DFT results

At the r2SCAN level, Nb3TaNd4O16 [P2] shows a ΔHf of -3.4 eV/atom.
At the r2SCAN+rVV10 level, Y3Al4SbSe12 [Pm] shows a magnetic moment of 0.0 μB/atom.
According to a learned potential, harmonic, on a structure that the potential relaxed and DFT didn't, CuNaKCsSi4 [Ama2] has a lowest zone-center optical phonon frequency (MLIP, imaginary shown as negative) of 3 cm^-1, a highest Γ-point phonon frequency without LO-TO splitting (machine-learning potential) of 489 cm^-1, a lowest phonon frequency at cell-doubling wavevectors from a machine-learning potential (negative if imaginary) of -22 cm^-1, an imaginary soft-mode frequency from an ML potential (most negative value, 0 if none) of -22 cm^-1 and a highest phonon frequency from a machine-learned interatomic potential of 490 cm^-1.
At the r2SCAN level, Sr2BaBr5Cl [Pm] shows a magnetic moment of 0.0 μB/atom.
According to r2SCAN, SrDyAlO4 [I4mm] has a ΔHf of -3.5 eV/atom.
According to r2SCAN, Bi2SrKO6 [I-42m] has a √⟨v_F²⟩ of 9.35 10⁵ m/s.
At the PBE level, Bi3Rh3Li2 [P6_3/mcm] shows a theoretical density of 10.09 g cm⁻³, an energy relative to the most stable decomposition products of 20 meV/atom, a cohesion energy of 3.76 eV/atom and a DOS at the Fermi level of 0.38 per eV per atom.
At the HSE06 level, Cd3NaCsO4 [Cm] shows a calculated smallest direct band-gap energy Eg,dir of 1.98 eV, a theoretical density of 5.83 g cm⁻³ and an energy relative to the most stable decomposition products of -5 meV/atom.
According to r2SCAN, Cs2HF2Br [P4/mmm] has a theoretical density of 4.05 g cm⁻³, an energy relative to the most stable decomposition products of 25 meV/atom and a cohesion energy of 3.39 eV/atom.
According to r2SCAN, W2Nb2MgO12 [R3] has a cell volume per atom of 13 A^3/atom.
According to HSE06, SnSbBr [P3m1] has a calculated smallest direct band-gap energy Eg,dir of 1.70 eV.
According to PBEsol, ZrGeSb [Pnma] (wavelength: 633, thickness: 10) has a C* of 4, a planar-surface αs of 49 %, a daylight transmission through a film of thickness 10 nm of 19 % and a width of the energy window where the principal components of Re ε differ in sign of 0.00 eV.
At the HSE06 level, PtBaSe [P2_13] shows a magnetic moment of 0.0 μB/atom.
At the PBEsol level, Li6PbSi [P3m1] shows a cell volume per atom of 17 A^3/atom.
According to r2SCAN+rVV10, disilver selenide [Cmcm] has a magnetic moment of 0.0 μB/atom.
At the r2SCAN with the coupling to phonons level, Ca2LiSi2 [P4/mbm] shows an electronic specific heat coefficient γ calculated with r2SCAN of 3.67 mJ/(mol K²).
At the HSE06 with spin-orbit coupling where it matters level, CaLiSb [P-62m] (carriers: both) shows a CBM effective mass of 0.31 m_0.
At the PBE level, CoAlSi [F-43m] shows a theoretical density of 4.56 g cm⁻³, an energy relative to the most stable decomposition products of 86 meV/atom, a cohesion energy of 4.74 eV/atom and a DOS at the Fermi level of 0.66 per eV per atom.
At the HSE06 level, Mo3VLiO12 [Pm] shows a calculated VBM–CBM gap of 3.8 eV.
At the phonons alone in r2SCAN, at 300 K level, Hg2Ca [P6/mmm] shows a r2SCAN electron mean free path at room temperature of 6.9 nm.
According to vdW-DF-cx, BiBrF2 [Pmmn] has a magnetic moment of 0.0 μB/atom.
At the r2SCAN level, CdCu4Nb [F-43m] shows a maximum local magnetic moment of 0.43 Bohr magnetons, a saturation magnetisation μ_0M_s of 0.08 T, a spin polarization ratio at the Fermi energy (absolute value) of 62 % and a lowest energy among non-FM spin configurations, referenced to FM of 5.8 meV per magnetic atom.
At the r2SCAN with independent particles and HSE06's gap, at 589 nm level, Na4Sn4C6O12F6 [P-1] shows a Δn at 589 nm (for hν < direct Eg) of 0.362 and a refractive index n at 589 nm (below the direct band gap) of 1.83.
According to r2SCAN, Be2Hf [P6/mmm] has a ΔHf of -0.2 eV/atom.
At the a relaxation time of 10 fs in r2SCAN with spin-orbit coupling level, MgBa2Cl6 [Fm-3m] (temperature: 600, doping: 21) shows a power factor S²σ at optimal electron doping at 600 K for a relaxation time of 10 fs of 16.2 μW/(cm K²) and a p-type power factor maximised over carrier concentration at 600 K for a 10 fs scattering time of 65.9 μW/(cm K²).
At the r2SCAN level, NbRhO4 [I4_1md] shows an ε_elec from r2SCAN of 8.65.
According to r2SCAN+rVV10, TiHf2GeO8 [I-4] has a ΔHf of -3.3 eV/atom.
According to r2SCAN+rVV10, Nb2B2O7(C2O4) [Cm] has a magnetic moment of 0.0 μB/atom.
According to r2SCAN+rVV10, BaNiSi [Pnma] has a theoretical density of 5.12 g cm⁻³, an energy relative to the most stable decomposition products of 6 meV/atom, a cohesion energy of 4.51 eV/atom and a DOS at the Fermi level of 0.62 per eV per atom.
At the r2SCAN level, Al4Pt3 [P4/mmm] shows a width of the energy window where the principal components of Re ε differ in sign of 0.00 eV, a C* of 16, a lightness L* of 80, a redness (a*) of 5, a color coordinate b* of 15 and a lowest plasma energy ħω_p over all polarisations of 6.48 eV.
According to r2SCAN+rVV10, Sn2Sb2Se5 [C2/m] has a ΔHf of -0.3 eV/atom. In experiments on Sn2Sb2Se5 (phase not stated), the formation enthalpy is -338.6 kJ/mol (298 K, EMF).
At the a fit to the RPA's screening (on r2SCAN's bands) level, NaSr2SbO [P4/mmm] shows an inverse screening length of 1.17 Å⁻¹.